Simulation summary

Q: What does MACE-MPA-0 (machine-learned potential) give for Li2SrSiO4 (lithium strontium orthosilicate) (I-42m)?
A: The heat of formation is -2.8 eV atom⁻¹.

Task: estimate the r2SCAN result for Ag1 In1 Mg2 Se4 (I-42m).
Answer: lattice parameter along the a axis 6.076 Å, c-axis lattice parameter 11.77 Å, density 4.488 g/cm3 and avg. NN distance rNN 2.591 Å

Task: estimate the PBEsol result for Mo1 N4 Ta2 W1 (Amm2) (remark: without LO-TO splitting).
Answer: highest phonon wavenumber at q = 0 (without LO–TO splitting) 612 cm⁻¹

Task: estimate the r2SCAN result for Ni2In3 (P-3m1) (-0.8% uniaxial strain along [11-20]) (remark: without LO-TO splitting).
Answer: highest phonon wavenumber at q = 0 (without LO–TO splitting) 207 cm⁻¹

Task: estimate the HSE06 result for Cd5S3Se2 (Immm) (remark: doubtful).
Answer: calculated Eg (direct) 0.909 eV

Task: estimate the PBEsol result for Cd1 Ga3 Rh2 (Fmmm).
Answer: min. optical phonon freq. at Γ (imag. as negative) 24.35 cm⁻¹

Q: What does PET-OMat-S (machine-learned potential) give for In1 Sc1 Se2 (P6_3/mmc) (+2% biaxial strain in the (0001) plane) (remark: without LO-TO splitting)?
A: The highest phonon wavenumber at q = 0 (without LO–TO splitting) is 265 cm⁻¹.

Q: What does LDA give for C1 Mn3 Zn1 (Pm-3m) (remark: doubtful)?
A: The cell volume per atom is 10 Å^3/atom.

Q: What does PBEsol give for RbNaAg2Se2 (P-3m1) (remark: without LO-TO splitting)?
A: The highest phonon wavenumber at q = 0 (without LO–TO splitting) is 171 cm⁻¹.

Task: estimate the HSE06 result for Fe1 Nb1 Ni1 Si2 (I-4m2).
Answer: heat of formation -0.3 eV atom⁻¹

Q: What does PET-OMat-S (machine-learned potential) give for Si2 Ta1 Ti1 (P2/m)?
A: The heat of formation is -0.2 eV atom⁻¹.

Task: estimate the PBEsol result for ordered ScAl0.5Ga0.5 (P4/mmm).
Answer: calculated bandgap 0.0 eV

Task: estimate the PBEsol result for B1 Br2 Cs1 Mg1 O3 Zn1 (R3).
Answer: heat of formation -2.1 eV atom⁻¹

Task: estimate the PBEsol result for Al1 Mg1 Pt6 (P4/mmm).
Answer: elastic constant C33 322.5 GPa, elastic constant C44 127.8 GPa, Poisson's ratio (Voigt–Reuss–Hill average) 0.314, polycrystalline longitudinal elastic wave velocity vl 4.587 km/s, shear sound speed (polycrystalline) 2.387 km/s and elastic-constant Debye temperature TD 324.3 K

Q: What does rSCAN give for Al3 As2 P1 (P3m1)?
A: The CBM effective mass is 0.32 m_e.

Task: estimate the PBEsol result for Ag1 Ba2 I6 Tl1 (R3).
Answer: min. optical phonon freq. at Γ (imag. as negative) 26.77 cm⁻¹, mean clamped-ion dielectric constant 4.567, orientationally averaged refractive index in the long-wavelength limit 2.137 and birefringence (ne − no) 0.002

Q: What does BEEF-vdW give for Fr1 H1 Ni1 (Cmcm)?
A: The heat of formation is 0.1 eV atom⁻¹.

Q: What does r2SCAN give for Ge1 Hg2 P4 Sn1 (I-4) (on the lattice of Hg2SnGeAs4)?
A: The min. optical phonon freq. at Γ (imag. as negative) is 35.16 cm⁻¹.

Q: What does r2SCAN give for Au1 Cu1 La2 (Amm2)?
A: The resistivity ρ at 300 K is 38 μΩ cm.

Task: estimate the r2SCAN result for NaNCO (R3m).
Answer: lattice parameter along the a axis 3.561 Å, c-axis lattice parameter 15.07 Å, density 1.956 g/cm3, avg. NN distance rNN 1.504 Å, min. O–1NN distance 1.225 Å and maximum first-shell O–neighbour separation r_max 1.225 Å
In the lab, NaNCO (R3m) shows a = 3.576, c = 15.1 Å and a density of 1.937 g/cm³ (F5_1 type).

Task: estimate the optPBE-vdW result for In2 O1 Sc2 (R-3m).
Answer: density of states within about 0.2 eV of the Fermi energy 0.459 states/eV per atom

Q: What does PBEsol give for Hg4STe3 (C2/m)?
A: The average distance from the Hg site to its 6 nearest neighbors is 2.944 Å.

Task: estimate the PBEsol result for Al2 Fe1 Rh3 (P4/mmm).
Answer: elastic constant C13 171.1 GPa, elastic constant C33 311.2 GPa, elastic constant C44 128.4 GPa, maximum atom-resolved spin moment 3.168 Bohr magnetons, Poisson's ratio (Voigt–Reuss–Hill average) 0.296 and polycrystalline longitudinal elastic wave velocity vl 6.297 km/s

Q: What does PBEsol give for Ag1 In1 Sn2 (P4/mmm) (+2.25% shear strain between [100] and [001])?
A: The min. optical phonon freq. at Γ (imag. as negative) is 39.61 cm⁻¹.

Task: estimate the PBEsol result for Ni1 Si3 V1 Zr1 (Amm2).
Answer: elastic-constant Debye temperature TD 480.7 K

Task: estimate the PBEsol+D3(BJ) result for C1 Cs4 N4 Si1 (C2/m).
Answer: calculated Eg (direct) 1.116 eV

Q: What does r2SCAN give for K2 Li2 S4 Th1 (C2/m) (remark: without LO-TO splitting)?
A: The highest phonon wavenumber at q = 0 (without LO–TO splitting) is 406 cm⁻¹.

Q: What does MACE-MPA-0 (machine-learned potential) give for Ir1 Sb1 (P6_3/mmc) (+3.6% uniaxial strain along [1-100])?
A: The E_strained − E_unstrained is 12.56 meV atom⁻¹ and the uniaxial stress σ (positive in tension) is 5.628 GPa.

Q: What does PET-MAD-S 1.6 (machine-learned potential) give for In5 Sb3 Te3 (Pmm2)?
A: The cell volume per atom is 36 Å^3/atom.

Task: estimate the GW (G0W0 from PBE) result for Ag2 Cl6 Pb1 Sr1 (R-3) (at 3 GPa).
Answer: calculated bandgap 4.6 eV

Task: estimate the r2SCAN+rVV10 result for O2 P2 Pt1 (R-3m) (at 3 GPa).
Answer: min. optical phonon freq. at Γ (imag. as negative) 34.62 cm⁻¹

Q: What does optB88-vdW give for rock-salt gallium(II) telluride (Fm-3m) (+2.25% biaxial strain in the (001) plane)?
A: The min. optical phonon freq. at Γ (imag. as negative) is 25.47 cm⁻¹.